Sc4AsTeSeS in #10 / DFT-r2SCAN / electronic DOS in a window of about ±0.4 eV centered on the Fermi energy: 0.466 states/eV per atom
AsS2 in #102 / rev-vdW-DF2 / electronic DOS in a window of about ±0.4 eV centered on the Fermi energy: 0.234 states/eV per atom
CaLa5S8 in I-4 / r2SCAN+SOC / electronic DOS in a window of about ±0.4 eV centered on the Fermi energy: 0.541 states/eV per atom
SrCaPd2CuGe3 in #1, +2% uniaxial strain along [001] / r2SCAN+SOC / electronic DOS in a window of about ±0.4 eV centered on the Fermi energy: 0.530 states/eV per atom
Mn3Co4Ga intermetallic in #139 / DFT-PBEsol / electronic DOS in a window of about ±0.4 eV centered on the Fermi energy: 0.728 states/eV per atom / spin polarisation in the vicinity of the Fermi level: 64.00 % / largest atomic spin magnetic moment: 2.691 Bohr magnetons / energy difference ΔE with respect to the P4/mmm ordered configuration: 13.65 meV per atom
NpAlGa intermetallic in #191, +2.4% biaxial strain in the (0001) plane / DFT-PBEsol / electronic DOS in a window of about ±0.4 eV centered on the Fermi energy: 1.551 states/eV per atom / spin polarisation in the vicinity of the Fermi level: 39.62 % / largest atomic spin magnetic moment: 3.285 Bohr magnetons / average in-plane normal stress (+ tensile, − compressive): 3.990 GPa
HfZr2PtTe8 (hafnium zirconium platinum telluride) in #10 / SCAN / electronic DOS in a window of about ±0.4 eV centered on the Fermi energy: 0.274 states/eV per atom
CaCu4As2 (calcium copper arsenide) in #136 / DFT-PBEsol / electronic DOS in a window of about ±0.4 eV centered on the Fermi energy: 0.238 states/eV per atom
FePb4 intermetallic in #124, on the lattice of FeSn4 / DFT-PBEsol / electronic DOS in a window of about ±0.4 eV centered on the Fermi energy: 0.663 states/eV per atom / spin polarisation in the vicinity of the Fermi level: -20.77 % / elastic stiffness c11: 91.05 GPa / elastic stiffness c12: 14.10 GPa / elastic stiffness c13: 99.47 GPa / elastic stiffness c33: 131.8 GPa
TiSn3S4Te4 in #5 / DFT-r2SCAN / electronic DOS in a window of about ±0.4 eV centered on the Fermi energy: 0.345 states/eV per atom
Cr2ZrS4 in C2/m, spins alternating (100) planes / DFT-r2SCAN / electronic DOS in a window of about ±0.4 eV centered on the Fermi energy: 0.515 states/eV per atom / largest atomic spin magnetic moment: 3.311 Bohr magnetons / E − E(FM start): 62.61 meV per Cr atom
AgNi8In3 intermetallic in #160, on the lattice of AgCu8In3 / DFT-r2SCAN / electronic DOS in a window of about ±0.4 eV centered on the Fermi energy: 1.075 states/eV per atom / spin polarisation in the vicinity of the Fermi level: -40.60 % / largest atomic spin magnetic moment: 0.416 Bohr magnetons
C20H20F6O4PS12 in #2, +1.5% uniaxial strain along [010], other dimensions held / rVV10 / electronic DOS in a window of about ±0.4 eV centered on the Fermi energy: 0.069 states/eV per atom
PtMn intermetallic in #123, +1% biaxial strain in the (100) plane / AM05 (remark: doubtful: the run may have ended in a false, metastable or unconverged electronic or spin state) / electronic DOS in a window of about ±0.4 eV centered on the Fermi energy: 0.626 states/eV per atom
Ba3Ta2CrO9 (barium tantalum chromium oxide) in #164, +2% uniaxial strain along [0001] / r2SCAN+rVV10 / electronic DOS in a window of about ±0.4 eV centered on the Fermi energy: 0.142 states/eV per atom / spin polarisation in the vicinity of the Fermi level: -65.92 % / largest atomic spin magnetic moment: 2.313 Bohr magnetons / energy relative to the unstrained structure: 4.290 meV per atom / applied uniaxial stress (σ > 0 for tension): 5.185 GPa
V10Ru intermetallic in #12, +1% biaxial strain in the (001) plane / DFT-HSE06 / electronic DOS in a window of about ±0.4 eV centered on the Fermi energy: 0.876 states/eV per atom / energy relative to the unstrained structure: 1.465 meV per atom / average in-plane normal stress (+ tensile, − compressive): 1.567 GPa